Computed values

Within PBEsol, the ordered In0.8Ga0.2P(100) surface [Imm2] (thickness t = 6.1 Å) is found to have a surface energy per unit area of 0.75 J/m2.
the ordered Sc0.4In0.4Al0.2N(010) surface [Imm2] (thickness t = 6.8 Å) was studied in optB88-vdW, where its electron affinity equals 3.45 eV.
In the lab, Au (Fm-3m) shows a = 4.07 Å (cubic). Within PBE, Au is found to have a cell length a of 4.157 angstrom.
As measured, bulk PdP2 (C2/c) has a band gap of 0.65 eV. Within PBE, the PdP2(001) surface [C2/c] (thickness t = 7.5 Å) is found to have a calculated band-gap energy of 0.00 eV.
Within PBE, the MgCO3(110) surface [Pnma] (thickness t = 7.0 Å) is found to have an electron affinity of 2.70 eV.
ScGaO3 [R32] was studied in PBEsol (remark: doubtful), where its hole eff. mass (directional harmonic avg.) equals 1.404 m_e.
Within LDA, ordered W0.5Mo0.5Se1.75Te0.25 [Pm] (remark: doubtful) is found to have an average electron effective mass of 0.55 m_e.
A (101) film of BaMn2P2 (about 11 Å thick) was studied in PBE, where its magnetic moment per atom equals 0.75 μ_B/atom.